{"compound": "reaction MoH2Cp2* → MoH2(cyclo[CCHCHCHCH])(Cp)* + H* on Mo(110)", "method": "RPBE//rev-vdW-DF2", "remark": "it probably has a faster way to split", "transition-state energy relative to the gas-phase reactant [eV]": -1.33}